First-principles data

Within DFT-LDA, LaIn$_{2}$BiTe$_{4}$ in P2/m is found to have a shear modulus (Hill average) of 19.89 GPa, a Young's modulus (Hill average) of 50.19 GPa, a Poisson's ratio (Hill average) of 0.262, a longitudinal speed of sound in a polycrystal of 3.007 km/s, a transverse speed of sound in a polycrystal of 1.708 km/s and an elastic Debye temperature of 176.1 K.

LaAu2GeSi in I4mm was studied in SevenNet-l3i5 (machine-learned potential), where its shear modulus (Hill average) equals 22.58 GPa, its Young's modulus (Hill average) equals 62.71 GPa, its elastic constant C11 equals 129.1 GPa, its elastic constant C12 equals 62.10 GPa, its elastic constant C13 equals 85.32 GPa and its elastic constant C33 equals 123.3 GPa.

Within PET-MAD-S 1.6 (machine-learned potential), Pb2NH in P-3m1 is found to have a shear modulus (Hill average) of 20.24 GPa, a Young's modulus (Hill average) of 53.22 GPa, an elastic constant C11 of 88.31 GPa, an elastic constant C12 of 53.97 GPa, an elastic constant C13 of 20.46 GPa and an elastic constant C33 of 75.30 GPa.

Within MACE-MPA-0 (machine-learned potential), BaCaPdCd in R3m is found to have a shear modulus (Hill average) of 6.64 GPa, a Young's modulus (Hill average) of 18.11 GPa, an elastic constant C11 of 34.98 GPa, an elastic constant C12 of 30.43 GPa, an elastic constant C13 of 13.30 GPa and an elastic constant C33 of 26.42 GPa.

CsIF$_{6}$ (cesium hexafluoroiodate(V)) in R-3 was studied in DFT-LDA, where its shear modulus (Hill average) equals 8.99 GPa, its Young's modulus (Hill average) equals 24.28 GPa, its elastic constant C11 equals 54.31 GPa, its elastic constant C12 equals 22.13 GPa and its elastic constant C13 equals 9.25 GPa.

MgYAu2Zn2 in P-3m1 was studied in PET-OMAD-S (machine-learned potential), where its shear modulus (Hill average) equals 34.67 GPa, its Young's modulus (Hill average) equals 91.91 GPa, its elastic constant C11 equals 165.0 GPa, its elastic constant C12 equals 91.33 GPa, its elastic constant C13 equals 53.57 GPa and its elastic constant C33 equals 102.9 GPa.

Co$_{3}$AgC in Pm-3m was studied in DFT (r2SCAN) (remark: doubtful), where its shear modulus (Hill average) equals 93.55 GPa, its Young's modulus (Hill average) equals 241.2 GPa, its elastic constant C11 equals 351.4 GPa, its elastic constant C12 equals 110.3 GPa, its elastic constant C44 equals 78.90 GPa and its Poisson's ratio (Hill average) equals 0.289.

Within PET-OMat-S (machine-learned potential), LiYSSe in R3m is found to have a shear modulus (Hill average) of 23.63 GPa, a Young's modulus (Hill average) of 59.98 GPa, an elastic constant C11 of 98.40 GPa, an elastic constant C12 of 28.67 GPa, an elastic constant C13 of 19.65 GPa and an elastic constant C33 of 66.40 GPa.

Within SevenNet-0 (machine-learned potential), kesterite BeCu$_{2}$SnSe$_{4}$ is found to have a shear modulus (Hill average) of 19.84 GPa, a Young's modulus (Hill average) of 53.80 GPa, an elastic constant C11 of 81.01 GPa, an elastic constant C12 of 54.11 GPa, an elastic constant C13 of 52.76 GPa and an elastic constant C33 of 78.70 GPa.

Within rigid-ion Morse (force field), MgZr$_{2}$O$_{5}$ in Cmcm is found to have a shear modulus (Hill average) of 68.69 GPa, a Young's modulus (Hill average) of 180.5 GPa, a highest zone-centre vibration of the computed cell of 898.6 cm⁻¹, a Poisson's ratio (Hill average) of 0.314, a longitudinal speed of sound in a polycrystal of 7.666 km/s and a transverse speed of sound in a polycrystal of 3.993 km/s.

In$_{2}$LuAlSe$_{5}$S in P1 was studied in MACE-MPA-0+D3(BJ) (machine-learned potential), where its shear modulus (Hill average) equals 22.03 GPa, its Young's modulus (Hill average) equals 59.21 GPa, its highest zone-centre vibration of the computed cell equals 313.7 cm⁻¹, its energy of mixing from In2LuAlS6 and In2LuAlSe6 in the R3 structure equals 1.104 meV/atom, its Poisson's ratio (Hill average) equals 0.344 and its longitudinal speed of sound in a polycrystal equals 3.913 km/s.

HfTiN$_{2}$O in I4mm was studied in SevenNet-0 (machine-learned potential), where its shear modulus (Hill average) equals 24.50 GPa, its Young's modulus (Hill average) equals 69.35 GPa, its elastic constant C11 equals 153.2 GPa, its elastic constant C12 equals 138.1 GPa, its elastic constant C13 equals 110.0 GPa and its elastic constant C33 equals 208.4 GPa.

Within rVV10, Ga4Br3Cl in Cm is found to have a shear modulus (Hill average) of 10.63 GPa, a Young's modulus (Hill average) of 26.59 GPa, a highest zone-centre vibration of the computed cell of 292.9 cm⁻¹, an energy of mixing from GaCl and GaBr in the Cmcm structure of 2.339 meV/atom and a Poisson's ratio (Hill average) of 0.251.

CuPdAg$_{4}$ in Pmmm was studied in SevenNet-0 (machine-learned potential), where its shear modulus (Hill average) equals 19.29 GPa, its Young's modulus (Hill average) equals 54.30 GPa, its Poisson's ratio (Hill average) equals 0.408, its longitudinal speed of sound in a polycrystal equals 3.514 km/s, its transverse speed of sound in a polycrystal equals 1.388 km/s and its elastic Debye temperature equals 183.5 K.

Within PET-MAD-S 1.6 (machine-learned potential), GeTaSi$_{2}$C$_{3}$Sn in Cm is found to have a shear modulus (Hill average) of 55.61 GPa, a Young's modulus (Hill average) of 147.8 GPa, a Poisson's ratio (Hill average) of 0.329, a longitudinal speed of sound in a polycrystal of 5.887 km/s, a transverse speed of sound in a polycrystal of 2.974 km/s and an elastic Debye temperature of 399.6 K.

Rb$_{2}$Ag$_{2}$TiSe$_{4}$ in C222 was studied in optB88-vdW, where its shear modulus (Hill average) equals 11.81 GPa, its Young's modulus (Hill average) equals 30.53 GPa, its Poisson's ratio (Hill average) equals 0.293, its longitudinal speed of sound in a polycrystal equals 2.928 km/s, its transverse speed of sound in a polycrystal equals 1.585 km/s and its elastic Debye temperature equals 170.5 K.

Ti$_{3}$N in P6$_{3}$22 was studied in PET-OMat-S (machine-learned potential), where its shear modulus (Hill average) equals 73.81 GPa, its Young's modulus (Hill average) equals 190.8 GPa, its elastic constant C11 equals 238.1 GPa, its elastic constant C12 equals 120.6 GPa, its elastic constant C13 equals 93.48 GPa and its elastic constant C33 equals 287.5 GPa.

Within SevenNet-l3i5 (machine-learned potential), Y$_{2}$ZrNiCu$_{2}$Al$_{3}$ in Amm2 is found to have a shear modulus (Hill average) of 28.08 GPa, a Young's modulus (Hill average) of 76.25 GPa, a Poisson's ratio (Hill average) of 0.358, a longitudinal speed of sound in a polycrystal of 4.801 km/s, a transverse speed of sound in a polycrystal of 2.261 km/s and an elastic Debye temperature of 289.1 K.

K$_{2}$SnMg$_{2}$Te$_{4}$ in C2/m was studied in PET-OMat-S (machine-learned potential), where its shear modulus (Hill average) equals 9.50 GPa, its Young's modulus (Hill average) equals 24.26 GPa, its Poisson's ratio (Hill average) equals 0.277, its longitudinal speed of sound in a polycrystal equals 2.813 km/s, its transverse speed of sound in a polycrystal equals 1.561 km/s and its elastic Debye temperature equals 157.1 K.

Within PET-MAD-S 1.6 (machine-learned potential), TiZr$_{2}$Al in I4/mmm is found to have a shear modulus (Hill average) of 44.88 GPa, a Young's modulus (Hill average) of 115.9 GPa, an elastic constant C11 of 135.7 GPa, an elastic constant C12 of 79.54 GPa, an elastic constant C13 of 70.28 GPa and an elastic constant C33 of 125.0 GPa.

Within DFT (PBEsol), Cd$_{3}$Zn$_{3}$SeTe$_{5}$ in P3m1 is found to have a shear modulus (Hill average) of 16.85 GPa, a Young's modulus (Hill average) of 45.01 GPa, an elastic constant C11 of 66.59 GPa, an elastic constant C12 of 34.57 GPa and an elastic constant C13 of 30.17 GPa.

InAl$_{5}$P$_{3}$N$_{3}$ in P3m1 was studied in PET-MAD-S 1.6 (machine-learned potential), where its shear modulus (Hill average) equals 54.28 GPa, its Young's modulus (Hill average) equals 139.8 GPa, its elastic constant C11 equals 178.0 GPa, its elastic constant C12 equals 59.20 GPa, its elastic constant C13 equals 68.13 GPa and its elastic constant C33 equals 256.0 GPa.

Ga$_{5}$C$_{3}$N in P6$_{3}$mc was studied in PET-MAD-S 1.6 (machine-learned potential), where its shear modulus (Hill average) equals 98.53 GPa, its Young's modulus (Hill average) equals 242.6 GPa, its elastic constant C11 equals 318.5 GPa, its elastic constant C12 equals 115.7 GPa, its elastic constant C13 equals 62.52 GPa and its elastic constant C33 equals 253.8 GPa.

Ga3AlSbAs3 in Amm2 was studied in GFN1-xTB (tight binding), where its shear modulus (Hill average) equals 26.15 GPa, its Young's modulus (Hill average) equals 68.15 GPa, its Poisson's ratio (Hill average) equals 0.303, its Vickers hardness (empirical estimate) equals 3.949 GPa, its longitudinal speed of sound in a polycrystal equals 4.339 km/s and its transverse speed of sound in a polycrystal equals 2.307 km/s.